When ScZn12 (space group I4/mmm) is calculated with rev-vdW-DF2, the minimum Sc-Zn distance is 3.068 Å and the nearest-neighbor Zn-Zn distance is 2.556 Å.